Within GGA-PBEsol, InTaSe2(11-20) [P-6m2] (8.5 Å slab) is found to have a surface formation energy of 1.0 J m-2.
ZnMgCl4 [Pc] was studied in r2SCAN meta-GGA, where its ZnCl2–MgCl2 mixing energy (Pna21 endmembers as reference) equals 1.407 meV/atom.
Bi_Te^{×} (site 1 of 6) in Bi2ScSbTe6 [Cm] (30-atom host supercell) was studied in PBE+D3(BJ), where its mean outward displacement of first-shell atoms from the defect site equals -0.079 Å and its maximum host-atom displacement equals 0.088 Å.
A neutral Mo vacancy (site 3 of 3) in Mo3ReTe8 [Pmm2] (24-atom cell, from the pure elements) was studied in rVV10, where its formation energy E_f equals 2.6 eV.
S_Cl in zhangpeishanite (BaFCl) (substituted fraction x = 1/8) was studied in mBJ, where its cell spin magnetic moment equals 1 μB and its largest atomic spin magnetic moment equals 0.600 μB.
Within optB88-vdW, Ga2TeSe [P3m1] (remark: doubtful: it includes the strain energy of another functional's geometry) is found to have a formation enthalpy of -0.4 eV per atom.
V_As^{×} (site 4 of 5) in Al3In2As5 [Cm] (30-atom host supercell) was studied in GGA-PBE, where its theoretical largest spacing between adjacent energy levels near the Fermi level equals 0.537 eV and its theoretical E_gap (HOMO-LUMO) equals 0.000 eV.
A two-dimensional (2D) nanosheet of TiPbCl3I3 [P3] (1 layer thick) was studied in GGA-PBE, where its theoretical lowest direct band-gap energy E_dir equals 1.211 eV.